Computed values

Formula & Space group & System & Theory & Remark & Result \\
\hline
amorphous In-Ga-O with In:Ga = 1:5 & - & Ga atom (bonded to 4 O; 3.47 Å from the defect) at interstitial H (charge +1; as a hydroxyl; nearest metals Ga at 2.5 Å, Ga at 2.6 Å, In at 2.8 Å, Ga at 2.8 Å and In at 2.9 Å) & LAK on r2SCAN geometries & such values missed their lab check; a learned potential made the glass & nuclear quadrupole coupling constant C_Q of ⁷¹Ga -10.7 MHz \\
GaF$_{3}$(01$\bar{1}$2) slab at its fivefold-coordinated site & - & reaction Ga(CO)* + 3 F* → Ga vacancy + GaF3(CO)(g) at a top Ga atom (originally bonded to 5 F), 2.01 nm^2 surface supercell & HSE06-D3(BJ)//r2SCAN+rVV10 & not checked against measurements & etch product desorption energy 4.53 eV \\
adsorbate-free rutile-type TiO$_{2}$(110) & - & ordered monolayer of the thiol C11H22S (R-SH → RS* + H*, R = undec-10-enyl, H* on a surface anion), coverage 3.49 molecules nm⁻², 2 per surface cell & optB88-vdW on rev-vdW-DF2 geometries & not checked against measurements; sensitive to the slab's thickness; protons moved, so the layer isn't quite the equation's product & reaction energy per molecule relative to the uncoated surface and gas-phase molecules (negative = favorable) -2.09 eV \\
NiCl2(10-14) with one added NiCl2 unit & - & reaction Ni(PEt3)* + PEt3(g) → Ni(PEt3)2* at the added Ni atom (originally bonded to 4 Cl), 1.44 nm² cell & HSE06-D3(BJ)//r2SCAN+rVV10 & not checked against measurements; another spin state is close in energy & ΔE$_{uptake}$ of the ligand -1.22 eV \\
Rh-site Zr at the [1$\bar{1}$0] symmetric tilt Σ3 (112) grain boundary in CsCl-type RhAl & - & most compressed Rh substitutional site, solute coverage 1/0.87 nm⁻² & r2SCAN & not checked against measurements & segregation energy E$_{seg}$ (zero: solute substituting in bulk RhAl, negative: bound) -0.46 eV \\
rock-salt zirconium mononitride & - & (Pd$_{\mathrm{Zr}}$–v$_{\mathrm{Zr}}$) defect complex, in the lowest-energy configuration along its migration path & r2SCAN & a rival form or path lies close; not checked against measurements & lowest principal value of the force dipole tensor (positive when it dilates the crystal) -2.4 eV; second-largest principal component of the elastic dipole tensor (positive if the defect expands the lattice) 2.2 eV; elastic dipole tensor, max. principal value (> 0 for expansion) 3.4 eV \\
bare Pt(111) surface & - & ordered monolayer of the alkyne C8H6 (R-C≡CH → RCC* + ½ H2, R = phenyl), coverage 5 molecules nm⁻², 2 per surface cell & r2SCAN+rVV10 on rev-vdW-DF2 geometries & not checked against measurements; includes a rearrangement of the surface & reaction energy per molecule relative to the uncoated surface and gas-phase molecules (negative = favorable) -1.97 eV \\
monoclinic hafnium dioxide & - & (v$_{\mathrm{Hf}}$–H$_{\mathrm{i}}$) defect complex, spin magnetic moments of 1 and 0 μB in charge states -2 and -3, respectively & HSE06 & one charge is never the lowest (negative U); the carrier changes its orbital on the way; one vibration describes it poorly; such barriers missed their lab check, and real ones can be far lower & classical electron-capture energy barrier from the crossing of the configuration-coordinate curves, initial charge -2 1.30 eV; electron capture barrier from Marcus theory (initial charge state -2) 1.25 eV \\
Ni$_{3}$Si (trinickel silicide) & Pm$\bar{3}$m & Ca$_{\mathrm{Si}}$ & r2SCAN & - & Ca Bader charge 1.12 e; local magnetic moment on Ca 0.01 μB; relaxation volume 11.5 Å3; minimum Ca-Ni distance 2.59 angstrom \\
cyclo[CCHCHCHCH] adsorbed on Si-terminated IrSi(011) (axes b < a < c) precovered with 15.3 Si per nm² & - & cell cross-section 1.57 nm^2 & rev-vdW-DF2 & this method missed its lab check on clean surfaces; the surface itself rearranges; an adsorbed state may be short-lived; the layer is metastable & formation energy relative to CH$_{4}$(g) and H$_{2}$(g) 5.14 eV; weakening of adsorption relative to the clean surface (positive if weaker) -0.42 eV \\
C & Fd-3m & Ga on C's site, charge 0, spin 1/2, about C3v symmetry, nucleus: C with 3 C at 1.49 to 1.50 Å and 1 Ga at 1.86 Å, with the most spin & r2SCAN on HSE06 geometries & - & spin density integrated over the atom's Voronoi cell 0.282 electrons \\
amorphous In-Ga-O with In:Ga = 1:2 & - & Ga atom (with a share of the trapped electrons; neighbours O at 1.90, 1.91 and 1.92 Å; nearest metal In at 2.68 Å; 2.62 Å from the defect) at an O vacancy holding one H (charge -1; as H on metal; the missing O was bonded to 3 Ga; nearest metals Ga at 2.0 Å, Ga at 2.0 Å, Ga at 2.6 Å, In at 3.2 Å and Ga at 3.3 Å) & r2SCAN & a learned potential made the glass; metals trap two of the electrons, and in HSE06 such forms are almost never as stable as charge +1 & additional s electron count in the atom's sphere compared with its defect-free value 0.11 \\
Ge-O bond-breaking step in wet etching of GeO$_{2}$ (modeled by the Ge(OH)$_{3}$-OGe(OH)$_{3}$ cluster) by liquid water & - & no explicit water beyond the model, etchant concentration 1 mol·L⁻¹, direct mechanism, no adduct formed & LC-ωPBE-D3(BJ)/SMD//B3LYP-D4 & this method missed its lab check; the change with temperature is unreliable & base-10 logarithm of the per-bond Eyring rate (s⁻¹) in neat water at 80 °C -4.0; base-10 logarithm of the per-bond Eyring rate (s⁻¹) in neat water at 160 °C -1.9 \\
NbN (niobium mononitride) & P$\bar{6}$m2 & Zr diffusing by the vacancy mechanism, substituting for Nb, as a complex with a vacant Nb site & r2SCAN & - & q$_{Bader}$(Zr) at the transition state 1.92 e; Zr magnetic moment at the saddle point 0 μB; V$_{rel}$ (saddle point) 0.4 Å3; shortest Zr–N separation in the transition-state geometry 2.22 angstrom; shortest Zr–Nb separation in the transition-state geometry 2.89 angstrom \\
ordered In$_{0.25}$Al$_{0.75}$P & P$\bar{4}$3m & Zr$_{\mathrm{In}}$, chemically ordered alloy, elemental reservoirs (Δμ$_{i}$ = 0 for all species) & HSE06 & a hybrid suits this metal reservoir poorly; not checked against measurements & formation energy for E$_{F}$ in the middle of the band gap -0.15 eV; equilibrium charge state for a mid-gap Fermi level 1 e; formation energy in the +1 charge state with the Fermi level at the valence band maximum -1.35 eV; formation energy in the 0 charge state with the Fermi level at the valence band maximum 0.36 eV \\
GeH$_{4}$ adsorbed on OH/H$_{2}$O-terminated GaN(0001), 3 OH and 1 H$_{2}$O per 4 top Ga atoms & - & molecularly adsorbed at 0.95 per nm² & ωB97M-V//r2SCAN+rVV10 & not checked against measurements; the slab has an unscreened polarization field; the surface is metastable, as it has a lower form & electronic adsorption energy ΔE$_{ads}$, exothermic negative -0.23 eV \\
amorphous In-Ga-Zn oxide (In:Ga:Zn = 5:1:3) & - & In atom (bonded to 6 O; 3.00 Å from the defect) at an O vacancy holding one H (charge -1; as H on metal; the missing O was bonded to 1 In, 1 Ga and 1 Zn; nearest metals Zn at 1.5 Å, In at 2.1 Å, Ga at 2.5 Å, Zn at 3.3 Å and Zn at 3.4 Å) & r2SCAN & such values missed their lab check, which had only other elements; a learned potential made the glass; it may ionize in a larger cell; metals trap two of the electrons, and in HSE06 such forms are almost never as stable as charge +1; the sign means little, as η is near 1 & ¹¹⁵In NQCC (C_Q) 107 MHz; EFG asymmetry parameter η 0.91 \\
clean (11$\bar{2}$0)-oriented AlN surface & - & neutral Sc atom on Al's site, slab area 1.07 nm² per cell & RPBE//r2SCAN+rVV10 & r2SCAN+rVV10 missed its lab check & E$_{seg}$(5→1), negative when segregation is favoured -1.25 eV; segregation energy from the fifth atomic layer to the second atomic layer (negative if favourable) -0.13 eV; ΔE$_{seg}$ from layer 5 to layer 3 (negative = favourable) -0.08 eV; segregation energy from the fifth atomic layer to the fourth atomic layer (negative if favourable) 0.02 eV \\
Y diffusion along the coincidence interface of Rh(111) with Ti-terminated TiN(111) & - & matched at 16:13 surface cells, rotated by 13.9°, TiN strained by -0.4% and -0.4% & RPBE & the same calculation in r2SCAN missed its lab check; an idealized interface & energy change on segregation from the lowest-energy site in bulk Rh (negative if energetically favourable) -0.28 eV \\
Rh/Pd(111) (single adatom, B step, triangular microfacet) & - & - & r2SCAN+rVV10 & this method missed its lab check on metal adatoms; the adatom is metastable, as it's lower once it enters or rearranges the surface; the slab's magnetism may be an artefact & ΔE$_{ads}$ at the bottom of the step, from the free atom (negative for exothermic adsorption) -4.629 eV \\
substrate-free Hf$_{0.5}$Zr$_{0.5}$O$_{2}$ film 6 cation layers thick, cut parallel to the (001) plane of the monoclinic P21/c crystal & - & Hf and Zr in alternate planes, 2×1 cell, bare, doped with 1 Ti for Hf per 53 Å² cell, dopants in the outermost cation layer at the face with the lower vacuum level before doping & one-shot HSE06 on r2SCAN+rVV10 orbitals and geometries & not checked against measurements; includes a lasting rearrangement of the host & E$_{sol}$ (from rutile TiO$_{2}$, releasing m-HfO$_{2}$) -0.674 eV per Ti \\
4H-silicon carbide & - & (As$_{\mathrm{Si}}$–Cl$_{\mathrm{C}}$) defect complex, 4H polytype, charge +2, on the Si site with 4 C at 1.89 to 1.90 Å and the C site with 4 Si at 1.89 Å, atom: C with 3 Si at 1.88 to 1.91 Å and 1 As at 1.91 Å, 1.9 Å from the defect & r2SCAN & - & ground-state q$_{Bader}$(C) -2.24 e; defect-induced change in the Bader charge on carbon 0.49 e \\
TiRuP & P-62m & - & LAK & not checked against measurements; the lattice has imaginary phonons at 295 K in one or more functionals & ballistic-limit conductance per cross-sectional area, current crossing the (0001) plane 0.707 ×10¹⁵ S/m²; ballistic-limit conductance per cross-sectional area, current crossing the (10$\bar{1}$0) plane 0.326 ×10¹⁵ S/m²; ballistic-limit conductance per cross-sectional area, current crossing the (11$\bar{2}$0) plane 0.324 ×10¹⁵ S/m²; ballistic-limit conductance per cross-sectional area, current crossing the (10$\bar{1}$1) plane 0.628 ×10¹⁵ S/m²; orientation-averaged ballistic conductance per unit area 0.488 ×10¹⁵ S/m² \\
amorphous In-Ga-O with In:Ga = 1:1 & - & H atom (of a hydroxyl; nearest O at 0.975 and 1.79 Å; its O has Ga at 1.95 Å (which has 5 O), In at 2.16 Å (5 O)) at interstitial H (charge +1; as a hydroxyl; nearest metals Ga at 2.4 Å, Ga at 2.4 Å, In at 2.8 Å, In at 2.9 Å and Ga at 3.0 Å) & r2SCAN & such values missed their lab check, which had only other elements; a learned potential made the glass; includes a lasting rearrangement of the glass & ²H quadrupole coupling C_Q (eQV_zz/h) 0.262 MHz; EFG asymmetry parameter η 0.03 \\
amorphous Ga-Zn-O with Ga:Zn = 1:1 & - & O atom (bonded to 2 Ga and 1 Zn; 3.04 Å from the defect) at an O vacancy (charge 0; the missing O was bonded to 1 Ga and 2 Zn; nearest metals Ga at 1.5 Å, Zn at 1.6 Å, Zn at 1.8 Å, Zn at 2.9 Å and Zn at 3.8 Å) & LAK on r2SCAN geometries & such values missed their lab check; a learned potential made the glass & electric quadrupole coupling constant C_Q of the O-17 nucleus 4.61 MHz \\
gaseous Pt(NH2)(acac) & - & name: (acetylacetonato)(amido)platinum & binary-encounter-Bethe (BEB) theory on G0W0 levels//ωB97X-D3(BJ) & not checked against measurements & total ionisation cross section σ$_{ion}$ for 70 eV electrons 26.8 Å²; total ionisation cross section σ$_{ion}$ for 100 eV electrons 26.3 Å²; total ionisation cross section σ$_{ion}$ for 200 eV electrons 21.3 Å²; total ionisation cross section σ$_{ion}$ for 500 eV electrons 12.7 Å²; total ionisation cross section σ$_{ion}$ for 1000 eV electrons 7.75 Å² \\
NbC (niobium(IV) carbide) & Fm$\bar{3}$m & Cd diffusing by the vacancy mechanism, substituting for C, as a complex with a vacant C site & r2SCAN & - & q$_{Bader}$(Cd) at the transition state -0.28 e; Cd magnetic moment at the saddle point 0 μB; V$_{rel}$ (saddle point) 20.6 Å3; shortest Cd–C separation in the transition-state geometry 2.15 angstrom; shortest Cd–Nb separation in the transition-state geometry 2.50 angstrom \\
gaseous WF6(thf) & - & name: hexafluoro(tetrahydrofuran)tungsten & binary-encounter-Bethe (BEB) theory on Hartree-Fock orbitals with an ωB97M-V threshold & not checked against measurements & total ionisation cross section σ$_{ion}$ for 12 eV electrons 0.0753 Å²; total ionisation cross section σ$_{ion}$ for 15 eV electrons 0.441 Å²; total ionisation cross section σ$_{ion}$ for 20 eV electrons 2.56 Å²; total ionisation cross section σ$_{ion}$ for 30 eV electrons 8.51 Å²; total ionisation cross section σ$_{ion}$ for 50 eV electrons 15.1 Å²; total ionisation cross section σ$_{ion}$ for 70 eV electrons 17.7 Å² \\
a single Si adatom on Nb(110) & - & - & r2SCAN+rVV10 & not checked against measurements & E$_{ad}$, free-atom reference (negative for exothermic adsorption) -5.324 eV \\
amorphous multicomponent oxide with In, Ga and Zn cations in a mole ratio of 5:1:6 & - & O atom (bonded to 3 In and 1 Zn; 2.93 Å from the defect) at an O vacancy (charge +2; the missing O was bonded to 3 In; nearest metals In at 2.1 Å, In at 2.3 Å, In at 2.4 Å, In at 3.0 Å and In at 3.2 Å) & LAK on r2SCAN geometries & such values missed their lab check; a learned potential made the glass & electric quadrupole coupling constant C_Q of the O-17 nucleus -1.99 MHz \\
reaction Mo(PF3)6* → Mo(PF3)5* + PF3* on Si-terminated tetragonal MoSi2(112) precovered with 1.8 PF3 per nm² & - & cell cross-section 1.65 nm^2 & RPBE//rev-vdW-DF2 & counts from the reactant's rearranged layer & apparent activation energy relative to the gas-phase reactant 2.00 eV; transition-state destabilization relative to the clean surface, both energies referenced to the gas (positive = less stable) 0.03 eV \\
surface reaction of Cu(1-dimethylamino-2-propoxide)2*, Cu(dmap)2* → Cu(CH$_{3}$N(CH$_{3}$)CH$_{2}$CH(CH$_{2}$)O)(dmap)* + H*, on Al-terminated θ-CuAl$_{2}$(001) with 5.5 C$_{2}$H$_{5}$ per nm² already adsorbed & - & 1.83 nm² cell, dmap: 1-dimethylamino-2-propoxide & rev-vdW-DF2 & this method missed its lab check on clean surfaces' barriers; the surface itself rearranges; the layer rearranges into a higher form than its reference, and a lower one may exist; an adsorbed state may be short-lived; it may split as it lands & barrier height from the adsorbed reactant to the transition state 1.52 eV \\